## (C2H6OS)(CH2Cl2) (P-1)
r2SCAN+rVV10 results
electron mass (at 3° from a): 1.0 m_e
electron mass (at 9° from the normal to the ab plane): 4.3 m_e
electron mass (at 4° from the normal to the ac plane): 11 m_e

## monoclinic CsTb5S8 (C2/m)
r2SCAN+rVV10 shifted to the HSE06 gap results
remark: 4f levels left out
onset of direct absorption at 1 per μm: 3.23 eV
calculated onset above band gap: 0.25 eV
onset of direct absorption at 10 per μm: 3.73 eV
direct absorption at 589 nm: 0.00 per μm
efficiency of an ideal solar cell 0.5 μm thick by direct absorption: 2.1 %

## tetragonal RhPdP (P4/nmm)
r2SCAN results
interband ε2 (0.5 eV): 26
interband ε2 (0.75 eV): 27
interband ε2 (1 eV): 27
interband ε2 (1.25 eV): 28
interband ε2 (1.5 eV): 24
interband ε2 (2 eV): 21

## monoclinic Mg5PaN5 (C2/m)
r2SCAN results
distance to the next valence band: 0.11 eV

## monoclinic Li4BeO3 (Cc)
r2SCAN results
electrons per atom (filled shells, O 2p): 5.3
band centre from the valence band top (filled shells, O 2p): -1.49 eV

## rhombohedral Sc4MgRh2 (R-3m)
r2SCAN results
resistivity times mean free path along worst axis: 20.2 ×10⁻¹⁶ Ω m²

## tetragonal Ba2In4Ga3Sn (P-4m2)
r2SCAN results
states at the Fermi level: 0.23 per eV per atom

## CaSe2 (C2/c)
r2SCAN+rVV10 results
bulk modulus: 46 GPa

## orthorhombic CsScNpS5 (Cmcm)
r2SCAN+rVV10 results
magnetisation: 0.17 T

## LaPd2In3 (P6/mmm)
r2SCAN results
quadrupole coupling size (Pd): 17.4 MHz
highest NQR line (Pd): 5.22 MHz
field gradient Vzz (In): -9.69 ×10²¹ V/m²
field gradient's asymmetry (In): 0.07
quadrupole coupling size (In): 181 MHz
highest NQR line (In): 30.1 MHz

## alpha-quartz SiO2
r2SCAN results
hole mass (in the ab plane): 9.6 m_e
hole mass (along c): 2.4 m_e

## rhombohedral Fr2KMo3F12 (R-3m)
r2SCAN+U results
hole mass (in the ab plane): 2.8 m_e

## monoclinic Ca2PtGe3 (Cm)
r2SCAN results
permittivity at 633 nm (ε1): 7.8
permittivity at 633 nm (ε2): 21

## monoclinic Ba3Sr4Ca2 (C2/m)
r2SCAN results
nearest neighbours (Ca–Ca): 3.93 Å
nearest neighbours (Sr–Ca): 4.00 Å
nearest neighbours (Sr–Sr): 4.10 Å
nearest neighbours (Ba–Ca): 4.16 Å

## monoclinic Ba2Sr2PdAu2 (C2/m)
r2SCAN results
energy of formation: -0.61 eV per atom

## monoclinic Ag2Au2Zn5 (C2/m)
r2SCAN results
interband ε2 (3 eV): 9.2
interband ε2 (5 eV): 3.6

## monoclinic Ca2Ga3Sn (Cm)
r2SCAN results
nearest neighbours (Ga–Ga): 2.63 Å
nearest neighbours (Ga–Sn): 2.79 Å
nearest neighbours (Ca–Ga): 3.09 Å
nearest neighbours (Ca–Sn): 3.22 Å

## Na5VO5 (Pbcm)
r2SCAN results
hole mass (along c): 25 m_e

## Ca2Mg2Cu (Cmc21)
r2SCAN results
calculated band gap: 0.00 eV

## triclinic HgC2NH2I2 (P-1)
r2SCAN+rVV10 results
field gradient Vzz (N): -8.31 ×10²¹ V/m²
field gradient's asymmetry (N): 0.47
quadrupole coupling size (N): 4.10 MHz
highest NQR line (N): 3.56 MHz

## monoclinic NiPt2Cu2 (C2/m)
r2SCAN results
plasma frequency: 4.53 eV
rms Fermi velocity: 4.17 ×10⁵ m/s
resistivity times mean free path: 12.2 ×10⁻¹⁶ Ω m²
lowest plasma frequency: 4.32 eV
highest plasma frequency: 4.71 eV
resistivity times mean free path along best axis: 11.1 ×10⁻¹⁶ Ω m²

## orthorhombic Hf3Ti3In2 (Pmmm)
r2SCAN results
Curie Weiss temperature: -458 K

## orthorhombic LaCoGa2 (Cmmm)
r2SCAN results
mean Bader charge (La): 1.47 e
mean Bader charge (Co): -0.53 e
mean Bader charge (Ga): -0.47 e

## orthorhombic Pa2Se4Br (Ima2)
r2SCAN+rVV10 results
volume: 28.4 Å³ per atom